Calculated properties

Crystal & Space group & Case & Theory & Remark & Result \\
\hline
hydroxylated hexagonal La$_{2}$O$_{3}$(0001) with a surface OH concentration of 10.0 × 10¹⁴ cm⁻² & - & surface O atom (bonded to H and 3 La, and to Zr of the adsorbate; donating an H bond to N; 0.1 Å below the adsorbate-free surface's top heavy atom) beside the adsorbed product of the step O-H* + Zr(NMe2)4 → O-Zr(NMe2)3* + HNMe2, θ = 0.83 nm⁻² & r2SCAN+rVV10 & one of several forms of this termination; the surface is metastable, as it has a lower form; the product may have lower forms & r(O-H) 0.97 Å; min. O-La bond distance 2.71 Å; longest O-La bond distance 3.01 Å; length of the O-Zr bond to the adsorbed species 2.46 Å; H···acceptor distance of the hydrogen bond donated to N 2.30 Å \\
monoclinic HfO$_{2}$ & P2$_{1}$/c & complex of W on the Hf site and Si on the Hf site, charge -1, spin 1/2, about C1 symmetry, nucleus: O with 2 Hf at 2.03 to 2.09 Å and 1 W at 2.09 Å, 2.09 Å from the atom with the most spin & PBEsol on HSE06 geometries & may be spin-contaminated & isotropic ¹⁷O hyperfine constant A$_{iso}$ 6.48 MHz; ¹⁷O anisotropic HFCC A$_{aniso}$ (A∥ = A$_{iso}$ + 2A_aniso) -5.07 MHz; ¹⁷O quadrupole coupling constant -2.21 MHz; Voronoi spin population of the atom 0.084 electrons \\
Sn(OH)Cl$_{3}$···H$_{2}$O precursor complex on the gas-phase protolysis pathway to Sn(OH)$_{2}$Cl$_{2}$ + HCl & - & 2S+1 = 1 & ωB97M-V//ωB97X-D3(BJ) & not checked against measurements & relative enthalpy ΔH at 298 K (isolated reactants taken as zero) -44.1 kJ/mol \\
clean, 2×1-reconstructed (001) face of silicon & - & band of the Si-C stretch of CH3 bonded to Si (one mode per cell) at the reacting site after the step SiH3CH3(g) → SiH2CH3* + H* (at the two atoms of one dimer (bare Si and bare Si)), simulation cell of 2.4 nm² & r2SCAN+rVV10 & not checked against measurements; the product may have lower forms & surface-normal component of the infrared intensity per cell 15 km/mol \\
the gas-phase protolysis Mo((CH3)3CN)2Cl2 + HI → Mo((CH3)3CN)2ClI + HCl & - & - & r2SCAN-D4//ωB97X-D3(BJ) & the same calculation in ωB97M-V missed its lab check on activation energies & activation enthalpy at 298 K relative to the separated reactants on the singlet surface 20.7 kJ/mol \\
Co/Au(111) (single adatom, 3% biaxial tensile strain) & - & - & PBEsol & not checked against measurements & ΔE$_{hop}$, easy direction 0.110 eV; activation barrier for atomic exchange between the adatom and the surface layer 0.326 eV \\
the aqueous oxidation of the Si-Ge bond of SiH2(GeH3)-GeH3 (a cluster model of SiGe) by HO2⁻ & - & 4 further explicit waters, etchant at 1 mol/L, multistep oxidation & LC-ωPBE-D3(BJ)/SMD//B3LYP-D4 & this method missed its lab check; ωB97M-V's barriers for Ge and SiGe are far above those from measured etch rates & activation free energy at 25 °C (largest rise from the reactants or any earlier minimum) 75.3 kJ/mol; log10 of the Eyring rate constant per bond (s⁻¹) at 25 °C and 1 M etchant -0.4 \\
amorphous gallium zinc oxide with an atomic Ga:Zn ratio of 5:1 & - & O atom (bonded to 2 Ga and 1 Zn; 3.10 Å from the defect) at an O vacancy (charge +2; the missing O was bonded to 2 Ga and 2 Zn; nearest metals Ga at 2.2 Å, Ga at 2.4 Å, Zn at 2.5 Å, Zn at 2.8 Å and Ga at 3.4 Å) & HSE06 on r2SCAN geometries & such values missed their lab check; a learned potential made the glass & ¹⁷O quadrupolar coupling constant C_Q 5.30 MHz \\